{"formula": "chromatite (calcium chromate)", "case": "(001) plane strained biaxially by +1.5%", "observed": "unstrained CaCrO4 (chromatite, I41/amd): a = 7.242, c = 6.29 Å, density = 3.142 g/cm³ (from unit cell)", "xc": "GGA-PBE", "unit-cell parameter a [Å]": 7.447, "c [Å]": 6.269, "ρ [g/cc]": 2.982, "avg. NN distance r_NN [Å]": 1.794, "shortest center-to-vertex distance in the Cr coordination polyhedron [Å]": 1.659, "maximum first-shell bond length around chromium [Å]": 1.659}
{"formula": "rhombohedral Al4HfZrC5", "sg": "R3m", "case": "(11-20) plane strained biaxially by -3%", "xc": "GGA-PBE", "unit-cell parameter a [Å]": 3.282, "c [Å]": 39.84, "ρ [g/cc]": 5.737, "avg. NN distance r_NN [Å]": 2.044, "shortest center-to-vertex distance in the C coordination polyhedron [Å]": 1.902, "maximum first-shell bond length around carbon [Å]": 2.376}
{"formula": "BeZnSeTe", "sg": "P3m1", "case": "+0.75% biaxial strain in the (0001) plane", "xc": "GGA-PBE", "unit-cell parameter a [Å]": 4.053, "c [Å]": 6.594, "ρ [g/cc]": 4.974, "avg. NN distance r_NN [Å]": 2.366, "shortest center-to-vertex distance in the Be coordination polyhedron [Å]": 2.244, "maximum first-shell bond length around beryllium [Å]": 2.481}
{"formula": "Ti8BiO7", "sg": "Cmmm", "case": "+1.2% biaxial strain in the (001) plane", "xc": "GGA-PBE", "unit-cell parameter a [Å]": 7.947, "b [Å]": 17.12, "c [Å]": 3.006, "ρ [g/cc]": 5.715, "avg. NN distance r_NN [Å]": 2.085, "shortest center-to-vertex distance in the Ti coordination polyhedron [Å]": 1.994}
{"formula": "LiMn3Fe2O8", "sg": "R3m", "case": "at 1.5 GPa", "xc": "GGA-PBEsol", "unit-cell parameter a [Å]": 5.710, "c [Å]": 13.93, "ρ [g/cc]": 5.212, "avg. NN distance r_NN [Å]": 1.904, "shortest center-to-vertex distance in the O coordination polyhedron [Å]": 1.892, "maximum first-shell bond length around oxygen [Å]": 1.949}
{"formula": "orthorhombic WCrGe2Si2", "sg": "Amm2", "xc": "GGA-PBE", "unit-cell parameter a [Å]": 4.570, "b [Å]": 4.573, "c [Å]": 7.960, "ρ [g/cc]": 8.728, "avg. NN distance r_NN [Å]": 2.590, "shortest center-to-vertex distance in the W coordination polyhedron [Å]": 2.603}
{"formula": "Ta2NbC3", "sg": "P-6m2", "case": "-3% uniaxial strain along [0001]", "xc": "r2SCAN meta-GGA", "remark": "doubtful: the k-mesh, or the interpolation on it, may be too coarse", "unit-cell parameter a [Å]": 3.735, "c [Å]": 12.81, "avg. NN distance r_NN [Å]": 2.133, "shortest center-to-vertex distance in the C coordination polyhedron [Å]": 2.129, "maximum first-shell bond length around carbon [Å]": 2.157}
{"formula": "trigonal ordered Ga0.75Al0.25N", "sg": "P3m1", "case": "+0.8% uniaxial strain parallel to [0001]", "xc": "GGA-PBEsol", "unit-cell parameter a [Å]": 3.159, "c [Å]": 10.36, "ρ [g/cc]": 5.418, "avg. NN distance r_NN [Å]": 1.928, "shortest center-to-vertex distance in the Ga coordination polyhedron [Å]": 1.938, "maximum first-shell bond length around gallium [Å]": 1.967}
{"formula": "monoclinic Ga3P2As", "sg": "Cm", "case": "chemically ordered, Imm2", "xc": "GGA-PBEsol", "unit-cell parameter a [Å]": 6.747, "b [Å]": 11.68, "c [Å]": 3.894, "ρ [g/cc]": 4.584, "avg. NN distance r_NN [Å]": 2.367}
{"formula": "Ge2SbAlTe5", "sg": "P3m1", "case": "at 3 GPa", "xc": "rVV10", "unit-cell parameter a [Å]": 4.180, "c [Å]": 16.64, "ρ [g/cc]": 6.149, "avg. NN distance r_NN [Å]": 2.903, "shortest center-to-vertex distance in the Al coordination polyhedron [Å]": 2.800, "maximum first-shell bond length around aluminum [Å]": 2.938}
{"formula": "monoclinic ordered Ga0.5Al0.5P0.75As0.25", "sg": "Pm", "xc": "GGA-PBEsol", "unit-cell parameter a [Å]": 6.745, "b [Å]": 3.895, "c [Å]": 12.91, "ρ [g/cc]": 3.591, "avg. NN distance r_NN [Å]": 2.372, "β (conventional cell) [deg]": 100.0}
{"formula": "orthorhombic PbSi2C3", "sg": "Imm2", "case": "+1.6% uniaxial strain parallel to [010]", "xc": "GGA-PBE", "unit-cell parameter a [Å]": 3.279, "b [Å]": 10.07, "c [Å]": 4.678, "ρ [g/cc]": 6.437, "avg. NN distance r_NN [Å]": 1.961, "shortest center-to-vertex distance in the C coordination polyhedron [Å]": 1.898}